Simulation summary

Crystal  Symmetry  Case  Theory  Result
tetragonal Cu2S  -  -  AMSET without the carriers' screening of phonons (r²SCAN's bands fitted to HSE06's, with spin-orbit coupling)  AMSET electron drift mobility at T = 300 K 392 cm2/V·s; peak n-type thermoelectric power factor S²σ at 300 K from AMSET 9.0 μW/(cm K²); S (AMSET, n_e = 10¹⁹ cm⁻³, T = 300 K) -163 μV/K; peak n-type ZT at 300 K with an assumed lattice thermal conductivity 0.22; second-best-axis μ_n at 300 K computed with AMSET 388 cm2/V·s; polar optical phonon scattering rate of electrons in the pure crystal at 300 K 14.6 per ps
monoclinic Zn2Si2BiAs3  No. 5  -  AMSET without the carriers' screening of phonons (r²SCAN's bands fitted to HSE06's, with spin-orbit coupling)  AMSET electron drift mobility at T = 300 K 3216 cm2/V·s; peak n-type thermoelectric power factor S²σ at 300 K from AMSET 10.2 μW/(cm K²); S (AMSET, n_e = 10¹⁹ cm⁻³, T = 300 K) -83 μV/K; peak n-type ZT at 300 K with an assumed lattice thermal conductivity 0.26; second-best-axis μ_n at 300 K computed with AMSET 3331 cm2/V·s; polar optical phonon scattering rate of electrons in the pure crystal at 300 K 4.5 per ps
orthorhombic KSb3O4Cl2  No. 38  -  AMSET without the carriers' screening of phonons (r²SCAN's bands fitted to HSE06's, with spin-orbit coupling)  AMSET electron drift mobility at T = 300 K 11 cm2/V·s; peak n-type thermoelectric power factor S²σ at 300 K from AMSET 2.2 μW/(cm K²); S (AMSET, n_e = 10¹⁹ cm⁻³, T = 300 K) -312 μV/K; peak n-type ZT at 300 K with an assumed lattice thermal conductivity 0.06; second-best-axis μ_n at 300 K computed with AMSET 16 cm2/V·s; polar optical phonon scattering rate of electrons in the pure crystal at 300 K 175.4 per ps
rhombohedral Mg4GeSi  No. 166  temperature: 300, bands: hse06, carriers: electrons, doping: 19  AMSET (r²SCAN's bands fitted to HSE06's, with spin-orbit coupling)  AMSET electron drift mobility at T = 300 K 411 cm2/V·s; second-best-axis μ_n at 300 K computed with AMSET 410 cm2/V·s; polar optical phonon (POP) fraction of intrinsic electron scattering at 300 K 94 %; polar optical phonon scattering rate of electrons in the pure crystal at 300 K 15.4 per ps; electron mobility at n = 10¹⁹ cm⁻³ and 300 K (AMSET) 347 cm2/V·s; electron conductivity σ_n at 300 K (10¹⁹ electrons/cm³, AMSET) 556 S/cm
Cu2MgSiTe4  I-42m  temperature: 300, bands: hse06, carriers: electrons, doping: 19  AMSET (r²SCAN's bands fitted to HSE06's, with spin-orbit coupling)  AMSET electron drift mobility at T = 300 K 310 cm2/V·s; second-best-axis μ_n at 300 K computed with AMSET 343 cm2/V·s; polar optical phonon (POP) fraction of intrinsic electron scattering at 300 K 88 %; polar optical phonon scattering rate of electrons in the pure crystal at 300 K 13.3 per ps; electron mobility at n = 10¹⁹ cm⁻³ and 300 K (AMSET) 190 cm2/V·s; electron conductivity σ_n at 300 K (10¹⁹ electrons/cm³, AMSET) 304 S/cm
GeTe  Pnma  -  AMSET without the carriers' screening of phonons (r²SCAN's bands fitted to HSE06's, with spin-orbit coupling)  AMSET electron drift mobility at T = 300 K 328 cm2/V·s; S (AMSET, n_e = 10¹⁹ cm⁻³, T = 300 K) -248 μV/K; second-best-axis μ_n at 300 K computed with AMSET 61 cm2/V·s; polar optical phonon scattering rate of electrons in the pure crystal at 300 K 17.0 per ps; polar optical phonon (POP) fraction of intrinsic electron scattering at 300 K 75 %; electron conductivity σ_n at 300 K (10¹⁹ electrons/cm³, AMSET) 325 S/cm
monoclinic Cd3Se2S  No. 9  -  AMSET without the carriers' screening of phonons (r²SCAN's bands fitted to HSE06's, with spin-orbit coupling)  AMSET electron drift mobility at T = 300 K 345 cm2/V·s; peak n-type thermoelectric power factor S²σ at 300 K from AMSET 2.5 μW/(cm K²); S (AMSET, n_e = 10¹⁹ cm⁻³, T = 300 K) -89 μV/K; peak n-type ZT at 300 K with an assumed lattice thermal conductivity 0.07; second-best-axis μ_n at 300 K computed with AMSET 338 cm2/V·s; polar optical phonon scattering rate of electrons in the pure crystal at 300 K 35.1 per ps
tetragonal MgAl2Te4  No. 82  temperature: 300, carriers: electrons, doping: 19  AMSET, without screening, in r²SCAN with spin-orbit coupling  AMSET electron drift mobility at T = 300 K 80 cm2/V·s; S (AMSET, n_e = 10¹⁹ cm⁻³, T = 300 K) -317 μV/K; peak n-type thermoelectric power factor S²σ at 300 K from AMSET 13.2 μW/(cm K²)